{"formula": "TaWGe4", "sg": "Cmmm", "xc": "GGA-PBE", "D(E) averaged from about 0.2 eV below to about 0.2 eV above EF [states/eV per atom]": 0.297}
{"formula": "LiB (lithium monoboride)", "sg": "P6_3/mmc", "xc": "optB88-vdW", "formation energy per atom [eV per atom]": -0.3}
{"formula": "Cs2V6O13", "sg": "C2/m", "xc": "r²SCAN", "maximum atom-resolved spin moment [Bohr magnetons]": 1.030}
{"formula": "ordered Sn0.4Ge0.6Se", "sg": "C2/m", "xc": "GGA-PBE", "V/N [Å^3/atom]": 25}